Simulation summary

crystal	space group	case	measured	method	remark	result
CoNiSi₂	Pmn2₁	-	-	r2SCAN	-	DOS within ~0.2 eV of EF 0.301 states/eV per atom
iridium oxide (IrO₂)	P4₂/mnm	nitrogen substitutional on oxygen, 1 of 16 replaced	-	PBE	-	unit cell dimension a 4.540 Å; unit-cell parameter c 3.179 Å; ⟨d⟩ from the doped site to its 3 NNs 1.931 Å; lattice volume change on a per-atom basis -0.004 %
Sn4S5Se3	P1	P substituting for S (site 5 of 5), 1 in 10	-	HSE03	doubtful: the step to a band edge, which was taken from another method's bands, may not hold here	calculated energy gap between occupied and unoccupied states 0.000 eV
ilmenite-type zinc metatitanate(0001) surface	R3̄	t_film = 9.4 Å	-	PBE	-	electron affinity χ 3.2 eV
NaCuO	I4/mmm	neutral Cu vacancy, 36-atom cell, from the pure elements	-	PBEsol	-	energy of formation 1.3 eV
Sc₅AlN₆	P2/m	neutral scandium vacancy (site 2 of 3), cell size N_atoms = 24	-	r2SCAN	doubtful: the moment doesn't fit the electron count, so bands are partly filled on this k-mesh	net μ_spin per cell 1.929 Bohr magnetons; largest on-site spin moment 0.441 Bohr magnetons
MgHgZnS₃	P3m1	-	-	HSE06@PBE	-	calculated band gap 1.9 eV
4H-zinc sulfide(101̄0) surface	-	t_film = 13.3 Å	ZnS (phase not stated): electron affinity = 3.9 eV (300 K)	PBE	-	electron affinity χ 4.0 eV
fcc silver(001) surface	-	t_film = 18.2 Å	Ag (Fm-3m): mean surface energy = 1.1 J/m²	SCC-DFTB (tight binding)	-	surface energy 1.2 J/m²
chalcopyrite silver gallium telluride(110) surface	-	t_film = 8.9 Å	-	PBE	-	electron affinity χ 3.9 eV
Cd₃SSe₂	Cm	-	-	PBEsol	-	mean nearest-neighbour (NN) distance of sulfur for a coordination number of 4 2.545 Å
cadmium chloride (CdCl₂)	R3̄m	atomically thin sheet, 1-layer	-	LDA	-	valence band maximum below the vacuum level 8.3 eV
diamond-cubic germanium(001) surface	Fd3̄m	8.5-Å-thick slab passivated with hydrogen	-	MS2	-	valence band maximum below the vacuum level 5.0 eV
In₂Al₃As₄Sb	Cm	-	-	PBEsol	-	ΔHf -0.3 eV atom⁻¹
CuAl2-type AgIn₂(101) surface	-	t_film = 8.9 Å	-	PBE	-	nearest-neighbor distance averaged over all atoms 2.915 Å; slab thickness between the outermost nuclei 7.578 Å; smallest interatomic separation 2.854 Å
SnPtS4	P2/m	-	-	HSE06@PBE	-	calculated minimum direct band gap 1.696 eV
ordered CsI₀.₅Br₀.₅	I4/mmm	selenium substitutional on bromine, doped at 1 in 8, biaxially strained by -0.8% in the (001) plane	-	PBEsol	-	calculated largest gap near EF 3.247 eV; calculated energy gap between occupied and unoccupied states 0.000 eV
ordered Sn₀.₂₅Ge₀.₇₅Se₂	P4̄	silicon substitutional on germanium (site 1 of 2), 1 of 6 replaced	-	PW91	doubtful: it includes the strain energy of another functional's geometry	ΔE_sub -0.6 eV
GeSc₂Se₂Te₂	Imm2	-	-	PBE	-	unit cell dimension a 5.702 Å; b-axis lattice constant 5.786 Å; unit-cell parameter c 11.35 Å; volumetric mass density 5.105 g/cm³; nearest-neighbor distance averaged over all atoms 2.729 Å; smallest interatomic separation 2.662 Å
Mo₂SSeTe₂	P3m1	neutral tellurium vacancy (site 2 of 2), cell size N_atoms = 24	-	HSE06@PBE	-	calculated largest gap near EF 0.683 eV; calculated energy gap between occupied and unoccupied states 0.683 eV
MgZr₃(111) surface	Pm3̄m	t_film = 10.2 Å	-	PBE	doubtful: it includes the strain energy of another functional's geometry	surface energy 1.5 J/m²
K2CuAs	Cmcm	neutral As vacancy, 32-atom cell	-	PBE+D3(BJ)	doubtful: the moment doesn't fit the electron count, so bands are partly filled on this k-mesh	net μ_spin per cell 0.893 Bohr magnetons; largest on-site spin moment 0.027 Bohr magnetons
ordered Sn₀.₅Ge₀.₅(110) surface	F4̄3m	11.0-Å-thick slab passivated with hydrogen	-	PW91	doubtful: it includes the strain energy of another functional's geometry	surface energy referenced to the bulk and molecular H₂ 0.412 J/m²
WMoTe4	P-6m2	neutral W interstitial, 24-atom cell	-	rVV10	-	maximum atomic displacement in the host lattice 1.527 Å
ZrTaNb₂N₄(112̄0) surface	P3m1	t_film = 6.0 Å	-	PET-MAD-S 1.6 (machine-learned potential)	-	surface energy 2.6 J/m²
LiSr₄GaAs₄	Cm	-	-	PBE	-	volumetric mass density 4.276 g/cm³; nearest-neighbor distance averaged over all atoms 2.771 Å; unit cell dimension a 16.66 Å; b-axis lattice constant 4.398 Å; unit-cell parameter c 7.704 Å; angle between the a and c axes of the conventional cell 90.42 degrees
PbPd₂As₂	P4/nmm	neutral lead vacancy, cell size N_atoms = 30	-	PBE	-	average outward breathing displacement of the defect's nearest neighbours -0.021 Å; maximum atomic displacement in the host lattice 0.096 Å
SrAlSi(112̄0) surface	P6̄m2	t_film = 6.4 Å	bulk SrAlSi (phase not stated): band gap = 0 eV (a metal, no gap)	r2SCAN+D4	-	calculated band gap 0.0 eV
ordered Hf₀.₅Ti₀.₅O₂(001) surface	P2/c	t_film = 10.1 Å	-	r2SCAN	doubtful: it includes the strain energy of another functional's geometry	surface energy 1.3 J/m²
C54 titanium disilicide(001) surface	Fddd	t_film = 12.8 Å	-	PBE	-	DOS within ~0.2 eV of EF 0.579 states/eV per atom
Al6P2As3Sb	Cm	(010) surface, 12.1 Å film	-	HSE06@PBE	-	calculated band gap 2.1 eV
NaZnAs(100) surface	P4/nmm	t_film = 10.3 Å	-	HSE06@PBE	-	calculated band gap 0.8 eV